We ran HSE06 on manganese hexafluorotitanate (MnTiF6) (Fm-3m) (+1% uniaxial strain along [111]) and found that its lowest Γ-point phonon frequency excluding acoustic modes (imaginary reported as negative) is 14.08 cm-1.

When barium yttrium zirconium oxide (Ba2YZrO6) (C2/m) is calculated with PBEsol, the lowest Γ-point phonon frequency excluding acoustic modes (imaginary reported as negative) is 56.70 cm-1.

When purple plague (AuAl2) is calculated with PBEsol, the lowest Γ-point phonon frequency excluding acoustic modes (imaginary reported as negative) is 230.3 cm-1.

We ran PBEsol on BeHgGeTe4 (I-4) and found that its lowest Γ-point phonon frequency excluding acoustic modes (imaginary reported as negative) is 44.57 cm-1.

We ran SevenNet-l3i5 (machine-learned potential) on dimanganese phosphide (Mn2P) (P4/nmm) (on the lattice of Mn2As) and found that its lowest Γ-point phonon frequency excluding acoustic modes (imaginary reported as negative) is 49.82 cm-1.

When Ga2AlP2N (Imm2) is calculated with MACE-MPA-0 (machine-learned potential), the lowest Γ-point phonon frequency excluding acoustic modes (imaginary reported as negative) is 109.3 cm-1.

We ran PET-OMat-S (machine-learned potential) on ScAgCr2O8 (I-4m2) and found that its lowest Γ-point phonon frequency excluding acoustic modes (imaginary reported as negative) is 63.83 cm-1.

We ran PBEsol on cadmium zirconium nitride (CdZr2N) (R3m) and found that its lowest Γ-point phonon frequency excluding acoustic modes (imaginary reported as negative) is 86.92 cm-1, its e-ph resistivity at 300 K (I ∥ ab) is 26.61 μΩ·cm, its phonon resistivity ρ_ph parallel to c at T = 300 K is 40.55 μΩ·cm, its EPC constant λ is 0.367 and its mean free path l_e of conduction electrons at 300 K is 5.567 nm.

When ordered Sc0.6Al0.4N (R-3m) is calculated with CHGNet 0.3.0+D3(BJ) (machine-learned potential), the lowest Γ-point phonon frequency excluding acoustic modes (imaginary reported as negative) is 100.7 cm-1.

We ran r2SCAN on Mg3STe4Zn2 (Cm) and found that its lowest Γ-point phonon frequency excluding acoustic modes (imaginary reported as negative) is 46.16 cm-1.

When Li2MgSe3SnTe (Cm) is calculated with PBEsol, the lowest Γ-point phonon frequency excluding acoustic modes (imaginary reported as negative) is 51.34 cm-1.

When AsBi2SbSc4 (P2/m) is calculated with PBEsol, the lowest Γ-point phonon frequency excluding acoustic modes (imaginary reported as negative) is 61.15 cm-1.